DFT results

* Ge(100)-(2×1) with the dangling bond of every dimer atom saturated by one Cl, surface Ge atom (bonded to Cl and 2 Ge, and to O of the adsorbate; 1.0 Å below the adsorbate-free surface's top heavy atom) beside reacted RuO4 (inserted into a surface bond), coverage 0.78 per nm²: r²SCAN+rVV10 (remark: other products may be lower) Ge–Cl bond length 2.15 Å, lower end of the Ge–Ge bond-length range 2.45 Å, d$_{max}$(Ge–Ge) 2.71 Å, bond length between surface Ge and adsorbate O 1.81 Å